wurtzite gallium nitride (P63mc), F–Mg complex (F_N–Mg_Ga), charge 0, spin 1/2, about C1 symmetry, nucleus: Ga with 4 N at 1.94 to 1.95 Å, 3.15 Å from the atom with the most spin
functional: HSE
remark: this charge is never the stable one; the isotropic part lacks core polarization
isotropic ⁶⁹Ga hyperfine coupling a: 69.9 MHz
axial ⁶⁹Ga hyperfine coupling b (A∥ = a + 2b): 3.17 MHz